| Formula | Space group | Case | Functional | Remark | Result |
|---|---|---|---|---|---|
| Al5As3PSb (11-20) surface | R3m | 6.1 Å thick film | revTPSS | - | EA 5.02 eV |
| InGaSbAs | R3m | (11-20) surface, 8.6 Å film | PBEsol | - | EA 3.91 eV |
| ordered Na0.5K0.5Cl (11-20) surface | R-3m | 10.6 Å thick film | revPBE | - | EA 1.46 eV |
| PdNiGeSi | P21/m | (010) surface, 5.2 Å film | PET-OMat-S (machine-learned potential) | - | surface energy γ 1.21 J m⁻² |
| Ti2S3Se | Cm | - | LDA | doubtful | density of states N(E) averaged over approximately EF ± 0.2 eV 0.357 states/eV per atom |
| intermetallic Hf2NiCu (010) surface | Amm2 | 9.7 Å thick film | optB88-vdW | - | calculated band-gap energy 0.00 eV |
| ScNi2 | Fd-3m | Cu substituting for Ni, 1 in 16 | MACE-MPA-0 (machine-learned potential) | - | substitution energy E_sub 0.36 eV |
| ordered In0.5Al0.5As | R3m | neutral In vacancy (VIn) (site 1 of 2), 32-atom simulation cell | RPBE | - | calculated largest Eg near the Fermi energy 0.644 eV; calculated highest occupied to lowest unoccupied eigenvalue gap 0.000 eV |